CdMnVO₄ in Imma, No. 74
functional: r2SCAN+U
mass per unit volume: 5.53 g/cc
signed distance to the hull of all other phases (positive above): 19 meV/atom

Ba₃Ru₂As₂F₄ in I4/mmm, No. 139
functional: DFT-r2SCAN
mass per unit volume: 6.26 g/cc
signed distance to the hull of all other phases (positive above): -4 meV/atom
atomisation energy per atom: 5.20 eV per atom
D(EF): 0.12 per eV per atom

TaReTe₂ in P6̄, No. 174
functional: r2SCAN+rVV10
mass per unit volume: 9.47 g/cc
atomisation energy per atom: 5.54 eV per atom
D(EF): 0.544 per eV per atom

yttrium monoaluminate (YAlO₃) in Pmc2₁, No. 26
functional: DFT-r2SCAN
mass per unit volume: 5.39 g/cc
atomisation energy per atom: 6.81 eV per atom
lab value: YAlO3 (orthorhombic, Pnma): density 5.35 g/cm³ (single crystal, undoped)

RbNi₂S₂ in I4/mmm, No. 139
functional: DFT-r2SCAN
mass per unit volume: 4.64 g/cc
signed distance to the hull of all other phases (positive above): 55 meV/atom
atomisation energy per atom: 3.93 eV per atom
D(EF): 0.55 per eV per atom

PbHgF8 in C2/m
functional: DFT-r2SCAN
mass per unit volume: 5.19 g/cc
atomisation energy per atom: 2.55 eV per atom

Mn3B2 in P4/mbm
functional: DFT-PBE
mass per unit volume: 7.07 g/cc
signed distance to the hull of all other phases (positive above): 71 meV/atom
atomisation energy per atom: 5.21 eV per atom
D(EF): 0.80 per eV per atom

ErPdGe in P-62m
functional: DFT-PBE
mass per unit volume: 10.02 g/cc
signed distance to the hull of all other phases (positive above): 32 meV/atom
D(EF): 0.54 per eV per atom

SbAsCl5F3 in P-1
functional: r2SCAN+D4
mass per unit volume: 2.93 g/cc
signed distance to the hull of all other phases (positive above): 41 meV/atom

UPtAs in P6₃/mmc, No. 194
functional: DFT-r2SCAN
mass per unit volume: 13.26 g/cc
signed distance to the hull of all other phases (positive above): -7 meV/atom
atomisation energy per atom: 5.67 eV per atom
D(EF): 0.26 per eV per atom

Mn₃Be₂N in C2/m, No. 12
functional: r2SCAN+rVV10
mass per unit volume: 5.12 g/cc
atomisation energy per atom: 4.16 eV per atom
D(EF): 0.369 per eV per atom

ZnCr₂TeSe₃ in Imm2, No. 44
functional: DFT-r2SCAN
mass per unit volume: 5.72 g/cc
signed distance to the hull of all other phases (positive above): 21 meV/atom
atomisation energy per atom: 3.37 eV per atom

TaVAl in Cmcm, No. 63
functional: DFT-r2SCAN
mass per unit volume: 9.33 g/cc
atomisation energy per atom: 5.66 eV per atom
D(EF): 0.84 per eV per atom

NiPdO₂ in R3̄m, No. 166
functional: DFT-r2SCAN
mass per unit volume: 8.02 g/cc
signed distance to the hull of all other phases (positive above): 261 meV/atom
atomisation energy per atom: 4.24 eV per atom

NaCr₂O₄ in Cmcm, No. 63
functional: DFT-r2SCAN
mass per unit volume: 4.70 g/cc
signed distance to the hull of all other phases (positive above): 86 meV/atom
atomisation energy per atom: 4.97 eV per atom

SrLaO₂Br in Cmcm, No. 63
functional: r2SCAN+D3
mass per unit volume: 5.03 g/cc
signed distance to the hull of all other phases (positive above): 24 meV/atom

LiTaTeO₆ in P2₁, No. 4
functional: DFT-r2SCAN
mass per unit volume: 6.70 g/cc
atomisation energy per atom: 5.29 eV per atom

bismuth(V) fluoride (BiF₅) in I4/m, No. 87
functional: DFT-r2SCAN
mass per unit volume: 5.62 g/cc
signed distance to the hull of all other phases (positive above): -109 meV/atom
atomisation energy per atom: 3.05 eV per atom
lab value: density 5.55 g/cm³ (298 K)

Sr₂Ir₃Pt₃B₄ in P6/mmm, No. 191
functional: DFT-r2SCAN
mass per unit volume: 13.50 g/cc
atomisation energy per atom: 6.10 eV per atom
D(EF): 0.30 per eV per atom

Tl₂PbHfS₄ in P2/m, No. 10
functional: r2SCAN+rVV10
mass per unit volume: 7.57 g/cc
signed distance to the hull of all other phases (positive above): 53 meV/atom
atomisation energy per atom: 4.35 eV per atom

Ti2WNi in Fm-3m
functional: DFT-r2SCAN
mass per unit volume: 9.68 g/cc
signed distance to the hull of all other phases (positive above): 73 meV/atom
atomisation energy per atom: 5.65 eV per atom
D(EF): 0.44 per eV per atom

Ti₂HO in P3̄m1, No. 164
functional: DFT-r2SCAN
mass per unit volume: 5.03 g/cc
signed distance to the hull of all other phases (positive above): 77 meV/atom
atomisation energy per atom: 5.21 eV per atom
D(EF): 0.49 per eV per atom

InSbSi₂Se₆ in R3, No. 146
functional: rev-vdW-DF2
mass per unit volume: 4.95 g/cc
signed distance to the hull of all other phases (positive above): 1 meV/atom

Co₃OF₅ in P1, No. 1
functional: PBE+U
mass per unit volume: 4.51 g/cc

NiPd₂Zn in P4/mmm, No. 123
functional: DFT-r2SCAN
mass per unit volume: 10.40 g/cc
signed distance to the hull of all other phases (positive above): 96 meV/atom
atomisation energy per atom: 3.84 eV per atom
D(EF): 0.74 per eV per atom

ErTmPdPt in F4̄3m, No. 216
functional: DFT-PBE
mass per unit volume: 12.78 g/cc
signed distance to the hull of all other phases (positive above): 29 meV/atom
D(EF): 0.55 per eV per atom

YTiB₄ in P6/mmm, No. 191
functional: DFT-r2SCAN
mass per unit volume: 4.90 g/cc
signed distance to the hull of all other phases (positive above): 28 meV/atom
atomisation energy per atom: 6.44 eV per atom
D(EF): 0.24 per eV per atom

La₅Pt₂In₄ in Pbam, No. 55
functional: DFT-r2SCAN
mass per unit volume: 8.34 g/cc
signed distance to the hull of all other phases (positive above): -1 meV/atom
atomisation energy per atom: 4.61 eV per atom
D(EF): 0.64 per eV per atom

CsNa2Pb2Cl7 in I4/mmm
functional: DFT-r2SCAN
mass per unit volume: 3.75 g/cc
signed distance to the hull of all other phases (positive above): 35 meV/atom
atomisation energy per atom: 3.23 eV per atom

Cs₃SrF₅ in Amm2, No. 38
functional: DFT-r2SCAN
mass per unit volume: 4.23 g/cc
signed distance to the hull of all other phases (positive above): 32 meV/atom
atomisation energy per atom: 4.20 eV per atom

Co₅H₃ in C2/m, No. 12
functional: DFT-PBE
mass per unit volume: 8.25 g/cc
signed distance to the hull of all other phases (positive above): 43 meV/atom
atomisation energy per atom: 3.95 eV per atom
D(EF): 0.70 per eV per atom

V₃PtC in Pm3̄m, No. 221
functional: DFT-r2SCAN
mass per unit volume: 9.60 g/cc
atomisation energy per atom: 6.01 eV per atom
D(EF): 0.57 per eV per atom